{"compound": "CuAgGa₄(100) surface", "space_group": "P4/mmm, No. 123", "system": "top layer half a plane of AgGa₂, then CuGa₂", "method": "DFT (r2SCAN)", "perpendicular relaxation of the outermost silver atoms away from the slab's central plane [Å]": -0.46, "perpendicular relaxation of the outermost gallium atoms away from the slab's central plane [Å]": -0.48}
{"compound": "Ca₂YAu₃(110) surface", "space_group": "Cmmm, No. 65", "system": "top layer Au, then Ca, Au and Y and, on the other side, top layer Ca, then Au and Y", "method": "DFT (r2SCAN)", "mean surface energy γ [J/m^2]": 0.97, "azimuthally averaged mean surface stress (tensile > 0) [N/m]": 0.3}